Crystal; System; Functional; Remark; Result
silicon; As on a lattice site neighboring a N interstitial, most stable configuration of each charge state; DD-r2SCAN; the pair may not be bound; "(0/2+) transition level above the valence band 0.11 eV; pressure coefficient of ε(+2/0) − EV 7 meV/GPa; rate of change with pressure of EC − ET for the (+2/0) level -24 meV/GPa"
freestanding Hf0.5Zr0.5O2 membrane with (101) faces and 5 cation layers, derived from the tetragonal P42/nmc polymorph; clean (1×2) surface unit cell, Hf planes alternating with Zr planes, indexed to a 3.6 × 3.6 × 5.2 Å bulk cell; LDA on r2SCAN+rVV10 geometries; not checked against measurements; "E_surf (mean of both faces) 1.43 J m-2; relative energy ΔE referenced to monoclinic P21/c bulk 485.8 meV per cation; total energy of the corresponding bulk phase relative to the bulk m-phase (P21/c) 84.7 meV per cation; unsigned vacuum potential jump ΔV_vac between opposite faces 0.02 eV"
an extra Ru atom in amorphous Hf2Si2O5N2; charge 0, mean over cells' lowest sites; r2SCAN+rVV10 on r2SCAN geometries; "not checked against measurements; a learned potential made the glass; an electronic state is unsure"; "solution energy with respect to elemental bulk Ru 2.66 eV; incorporation energy relative to an isolated Ru atom -4.01 eV"
polar Pca2₁ phase of HfO2 doped with N on 6.25% of anion sites and compensated by vacancies on 3.12% of O sites; zero stress, Hf32O58N4 supercell, homogeneous polarization switching via the tetragonal phase; HSE06 on r2SCAN+rVV10 geometries; the tetragonal structure is distorted; theoretical band gap (at the transition state) 4.97 eV